With r2SCAN meta-GGA, we obtain for the (B_{Si} + C_{Si}) complex in α-quartz silica (charge 0, C1 symmetry, local vibrational mode: the 5th highest of 6, in a phonon gap) (remark: its lab check passed, but had no case like this) a ¹¹B→¹⁰B isotope shift of the harmonic frequency for the defect's B atom of 7.1 cm^-1.
With r2SCAN meta-GGA, we obtain for an In atom (bonded to 4 O; 3.71 Å from the defect) at an O vacancy (charge +2; the missing O was bonded to 1 In, 2 Ga and 1 Zn; nearest metals Ga at 2.1 Å, In at 2.2 Å, Ga at 2.3 Å, Zn at 2.4 Å and Ga at 3.6 Å) in a-InGaZnO4 cooled at a rate of 270 × 10¹² K/s (remark: not checked against measurements; a learned potential made the glass; without the cell's charged background, about 0.2 eV higher per unit of positive charge; with the core hole its sign may differ) an initial-state In 1s binding energy relative to the average for indium in the defect-free film of 0.60 eV and an In 1s binding energy shift without final-state effects, relative to the same atom in the absence of the defect of 0.10 eV.
Calculations on the elementary step CH3C(O)NCH2* + O* → CH3C(O)NCH* + OH* on Ru(10-15) with harmonic transition-state theory on optB88-vdW//rev-vdW-DF2 (remark: the same calculation in rev-vdW-DF2 missed its lab check on barriers) yield a lg(k_f/s⁻¹) at 200 °C, site-normalised, unit coverages of -2.5, a lg(k_f/s⁻¹) at 300 °C, site-normalised, unit coverages of 0.1, a lg(k_f/s⁻¹) at 400 °C, site-normalised, unit coverages of 1.9 and a log10(k_rev/s⁻¹) at 300 °C, per site at unit coverages of 3.6.
With HSE06//r²SCAN+rVV10, we obtain for the reaction HCl(g) → Cl(surface) + 1/2 H2(g) on Si(100)-p(2×2) + 10.2 Cl/nm², adsorbed on the bare buckled-dimer surface (1.18 nm² slab cell) (remark: r2SCAN+rVV10 missed its lab check on metals; a rebuilt layer, which a real surface needn't reach) a mean energy change of the reaction on going from zero to this coverage of -1.18 eV.
With rev-vdW-DF2//r²SCAN+rVV10, we obtain for the reaction HCl(g) → Cl(surface) + 1/2 H2(g) on Cl adsorbed on clean Mo(100), coverage 20.2 nm⁻² (0.79 nm² slab cell) (remark: r2SCAN+rVV10 missed its lab check; a rebuilt layer, which a real surface needn't reach; its electronic state is in doubt; r2SCAN+rVV10's magnetism here may be an artefact) a mean energy change of the reaction on going from zero to this coverage of -0.94 eV.
With r²SCAN+rVV10, we obtain for a free-standing HfO2 slab (parent phase: polar orthorhombic Pca21, orientation: (100), cation layers: 6) (bulk P along [001], H2O surface density of 3 per 25 Å² on each of the two faces) (remark: not checked against measurements; some molecules are loosely bound and turn easily; sensitive to the arrangement of H; the k-mesh can miss a band edge) an ionization potential (IP) at the face with the higher vacuum level of 6.57 eV, an IP (surface with the lower vacuum level) of 6.54 eV, an electron affinity χ on the side with the higher vacuum level of 1.47 eV, a χ (surface with lower E_vac) of 1.43 eV and a theoretical VBM–CBM gap (counting any surface states) of 5.1 eV.